Simulation summary

Ag2 Cd1 S3 Se1 Si1 (space group Cm, no. 8) by r2SCAN-L -> site-averaged σ_iso(¹¹³Cd) 3358 ppm, range of ¹¹³Cd NMR shieldings across sites 0 ppm